First-principles data

the O₂NbF₆(112) surface (Immm) was studied in r²SCAN+rVV10 (remark: perhaps lowered by a distortion), where its surface energy equals 0.1 J/m².
rubidium disilicate (C2/c) (temperature: 300) was studied in Boltzmann equation in the hybrid HSE06, where its mean lattice thermal conductivity in HSE06 at 300 K equals 0.49 W/(m K), its lattice thermal conductivity in its worst direction at 300 K by the Boltzmann equation in HSE06 equals 0.42 W/(m K), its ratio of the best direction's lattice thermal conductivity to the worst's at 300 K by the Boltzmann equation in HSE06 equals 1.30, its mean width of the phonons, as a share of their frequency, at 300 K by the Boltzmann equation in HSE06 equals 4.93 % and its share of the lattice thermal conductivity that is tunnelling between modes at 300 K by the Boltzmann equation in HSE06 equals 51.04 %.